Computed values

At the DFT (r2SCAN) level, NiAs-type titanium monoarsenide (under an applied pressure of 6 GPa) shows a resistivity–mean free path product in the basal plane of 16.73 10⁻¹⁶ Ω m² and a ρ<sub>0</sub> × λ (∥ c) of 8.931 10⁻¹⁶ Ω m².